transition-state theory on optB88-vdW//r²SCAN+rVV10 run on amorphous SiO2 with 4.1 OH per nm², carrying the product of O-H* + Mo(PhEt)2 → O-Mo(PhEt)(PhEt·H)*, reaction Mo(PhEt)(PhEt·H)* + H2 → MoH(PhEt)(PhEt·H)* + H* (with that H on an atom that held the fragment), 10 Pa gas pressure, 1.45 nm² cell (remark: not checked against measurements; a lower path may exist; a structure isn't fully relaxed; one patch of a glass that a learned potential made; the precursor's own reaction is doubtful; the saddle covers only part of the step; the slab has a lower form) finished: Arrhenius activation energy of the reaction from the adsorbed state (250 °C) = 1.04 eV, log10 of the rate constant of the reaction from the adsorbed state in s⁻¹ (250 °C) = 1.3, log10 of the forward rate per site in s⁻¹, ignoring the reverse reaction (250 °C) = -6.2